formula; symmetry; system; method; remark; isotropic ¹³⁹La hyperfine coupling a [MHz]; axial ¹³⁹La hyperfine coupling b (A∥ = a + 2b) [MHz]
A-La₂O₃; -; Vac_O defect, charge +1, spin 1/2, on the O site with 6 La at a mean 2.73 Å, about D3d symmetry, nucleus: La with 7 O at 2.35 to 2.75 Å, 3.82 Å from the atom with the most spin, mean of 6 alike; r2SCAN on HSE06 geometries; the isotropic part lacks core polarization; 9.93; 0.17
HfZrO₄; Pc; La_Hf defect, polar orthorhombic phase, Hf and Zr in alternate (001) planes, charge +1, spin 1, about C1 symmetry, nucleus: La with 8 O at 2.29 to 3.04 Å, part of the defect, 4.7 Å from the atom with the most spin; DD-PBE0 on HSE06 geometries; "a lower, rearranged state exists; the defect's images may have set the spin's place; the isotropic part lacks core polarization"; 67.2; 21.8
monoclinic ZrO2; P21/c; La on Zr's site, charge +1, spin 1, about C1 symmetry, nucleus: La with 7 O at 2.32 to 2.42 Å, part of the defect, 2.35 Å from the atom with the most spin; HSE06; "a lower, rearranged state exists; the isotropic part lacks core polarization"; 88.8; -15.9